[HSE06 ΔSCF on r²SCAN+rVV10 geometries] hydroxylated monoclinic ZrO2 (-111) facet with 4.5 μ-OH groups per nm², surface Zr atom (bonded to 6 O; 1.9 Å below the adsorbate-free surface's top heavy atom) beside reacted Ta(NMe2)5 (turned into C10H31N5Ta (with H from the slab, on O)), coverage 0.75 per nm² (remark: its lab check passed, but had no case like this; its calibration, in a metal, may not carry over; other products may be lower; less sure for a transition metal in a compound): Zr 3d5/2 binding energy (referenced to the vacuum level of the adsorbate-free surface, calibrated to one measured line) = 186.16 eV
[RPBE//rev-vdW-DF2] the reaction Sc(Me-amd)(Cp)* → Sc(Cp)* + Me-amd* on Sc/Si-terminated ScSi(010) (axes c < a < b), Me-amd: N,N'-dimethylacetamidinate (remark: this method puts whole depositions too far uphill): energy of reaction with all species adsorbed separately = 0.91 eV
[r²SCAN+rVV10] amorphous TiSi2O6 network, one CO2 molecule, at one cell's lowest site, centred 2.98 Å from the nearest atom of the undisturbed glass, closest contact O to Ti 2.88 Å, at rest (remark: a learned potential made the glass; for the intact gas, which may also react with the glass): ω_harm of the guest (highest mode, fixed host) = 2400 cm⁻¹, rigid-host harmonic frequency ω of guest mode 2 (in descending order of frequency) = 1350 cm⁻¹, 3rd highest harmonic vibrational wavenumber of the guest in the rigid glass = 640 cm⁻¹, 4th highest harmonic vibrational wavenumber of the guest in the rigid glass = 630 cm⁻¹, 5th highest harmonic vibrational wavenumber of the guest in the rigid glass = 120 cm⁻¹, 6th highest harmonic vibrational wavenumber of the guest in the rigid glass = 100 cm⁻¹
[rev-vdW-DF2//r²SCAN+rVV10] Ge(111) with one Br bonded to every outermost Ge atom, etch step (*Ge)2GeBr2 + HF(g) → (*Ge)GeBr2F + *GeH (HF breaking the Ge-Ge back bond; once the site has reacted with 1 Br2), 1.25 nm² cell (remark: not checked against measurements; an adsorbed atom starts beneath the surface; includes the strain of a crowded layer; its electronic state is in doubt; other bonds change too; the path was followed in a higher electronic state): reaction energy from the separated reactants to the product = -1.14 eV
[harmonic transition-state theory on r²SCAN+rVV10//rev-vdW-DF2] CH3OH* → CH2OH* + H* on Ru(10-15) with 0.6 p-cymene molecules per nm² preadsorbed, 1.69 nm² cell, cymene: p-cymene (remark: the same calculation in rev-vdW-DF2 missed its lab check on clean surfaces' barriers; the search may have missed a lower arrangement of the layer): log10(k1/s⁻¹), forward step, T = 200 °C = 10.2, log10(k1/s⁻¹), forward step, T = 300 °C = 10.5, log10(k1/s⁻¹), forward step, T = 400 °C = 10.7, log10 of the site-normalized backward rate constant in s⁻¹ at unit coverages, 300 °C = 3.7
[DD-r²SCAN] MgO (space group Fm-3m, #225), Li on the Mg site paired with Sc on the Mg site, in its lowest form at each charge (remark: not checked against measurements): P_min (q = 0), lowest principal value of the elastic dipole tensor Pij (P > 0 for expansion) = 3.4 eV, P2 (q = 0), elastic dipole tensor eigenvalue with P1 ≤ P2 ≤ P3 (positive for expansion) = 3.8 eV, largest eigenvalue of the defect force-dipole tensor at charge 0 (positive when the defect expands the lattice) = 4.1 eV
[RPBE on rescaled r²SCAN geometries] WC (space group P-6m2, #187), freestanding (0001) thin film (t = 1.28 nm), 9 atomic layers, both faces W-terminated, with 6.8 F atoms/nm² adsorbed in an ordered layer on the top face, 300 K, current along [11-20] (remark: not checked against measurements): width-normalized ballistic conductance = 5.71 G₀/nm, area-normalized ballistic conductance = 0.344 ×10¹⁵ S/m², ballistic conductance per unit area normalised by its bulk value = 1.25, bulk-normalized conductivity (CRTA, same τ as bulk) = 1.09, ballistic conductance normalized to the clean-film value in the same crystallographic direction = 0.858
[HSE06] rutile GeO2 (space group P42/mnm, #136), Cd on the Ge site, in its lowest form at each charge (remark: the supercell may bias an open shell's anisotropy; not checked against measurements): P_min (q = 0), lowest principal value of the elastic dipole tensor Pij (P > 0 for expansion) = 12.0 eV, P2 (q = 0), elastic dipole tensor eigenvalue with P1 ≤ P2 ≤ P3 (positive for expansion) = 16.0 eV, largest eigenvalue of the defect force-dipole tensor at charge 0 (positive when the defect expands the lattice) = 22.5 eV
[r²SCAN + one-dimensional multiphonon theory with HSE06 coupling] wurtzite GaN (space group P63mc), vacancy of Ga next to interstitial F, net spin 1 μB at charge -1 and 0 μB at charge -2 (remark: the spin is unsure; such values missed their lab check badly, and real capture can be far faster): direct nonradiative multiphonon electron capture cross section at T = 300 K, initial charge state -1 = 2.7e-18 cm²
[ωB97M-V/SMD//B3LYP-D4 with 12 explicit outer waters and a learned potential's vibrations] aqueous conversion of [Sn(C10H12N2O8)(H2O)2] (square antiprismatic, singlet, ligand bound by 2 amine N and 4 carboxyl O) to [Sn(C10H12N2O8)(H2O)] (pentagonal bipyramidal, singlet, ligand bound by 2 amine N and 4 carboxyl O), balanced by liquid water; ligand, in any protonation state: ethylenediaminetetraacetate (remark: not checked against measurements; unsure by about 10 kJ/mol): standard Gibbs energy change (ΔG°, 25 °C) = 6.0 kJ mol⁻¹
[rev-vdW-DF2 on r²SCAN+rVV10 geometries] one S atom on free-standing graphene with a single C vacancy whose 3 rim atoms are replaced by N (remark: barely checked against measurements): BE at the most stable site (vs. gas-phase atom, positive if bound) = 2.44 eV, energy of the most stable site referenced to the pristine-sheet adatom = -1.60 eV
[RPBE] boundary diffusion of Mo along the commensurate (coincidence) Ir(111)/3C-SiC(111) interface, Si termination, matched at 4:3 surface cells, rotated by 30°, SiC strained by 1.9% and 1.9% (remark: the same calculation in r2SCAN missed its lab check; an idealized interface): energy difference between substitutional Mo and the most stable state of Mo there = 0.00 eV, energy of the Mo_Ir–v_Ir pair above the most favourable Mo configuration there = 1.12 eV